optB88-vdW//r2SCAN+rVV10 predicts that the reaction C4H7O* + H2 → butanal + H* at a full inhibitor layer of butanal (bound by butanal → C4H7O* + ½ H2; 5.9 per nm²) on clean molybdenum (110) surface (simulation cell cross-section 1.54 nm²) (remark: r2SCAN+rVV10 missed its lab check on layers' densities and losses; a lower path may exist; the reference surface relaxed to a lower form; the saddle may be that of another motion) has a transition-state level, with the zero of energy at the separated reactants of 0.77 eV and a largest local barrier along the path, from an on-path minimum of 0.82 eV. transition-state theory on ωB97M-V//r2SCAN+rVV10 predicts that bis(ethylcyclopentadienyl)ruthenium adsorbed on a full inhibitor layer of (dimethylamino)trimethylsilane (bound by SiMe3(NMe2) + H* → SiC3H9* + C2H7N; 2.5 per nm²) on amorphous HfO2 with 6.7 OH per nm² (1.19 nm² cell, gas at 10 Pa) (remark: not checked against measurements; one patch of a glass that a learned potential made; with estimated vibrations) has a log10(θ) at adsorption-desorption equilibrium for the intact molecule, 250 °C, reactions ignored of -5.2.